DFT results

[DFT-r2SCAN] FrRb₄H₅ (space group Immm): formation energy per atom = -0.24 eV/atom
[HSEsol] Ti₂Al (space group P-62m), neutral vacancy on the aluminum sublattice, 36-atom cell: density of states N(E) averaged over approximately EF ± 0.4 eV = 0.537 states/eV per atom
[rev-vdW-DF2] Mg₄Pt₂PdAu (space group R-3m), neutral vacancy on the gold sublattice, 32-atom cell, from the pure elements (remark: doubtful: it includes the strain energy of another functional's geometry): ΔEf = 0.83 eV
[DFT-r2SCAN] ordered HgS₀.₂₅Se₀.₅Te₀.₂₅ (space group P1), zinc on the mercury site (next to 1 S, 1 Se and 2 Te), 1 in 16: lattice parameter a = 4.378 angstrom, b-axis lattice constant = 7.557 angstrom, unit cell dimension c = 7.578 angstrom, mean distance between the dopant and its 4 nearest neighbours = 2.523 angstrom, atomic volume change ΔΩ/Ω0 = -1.543 %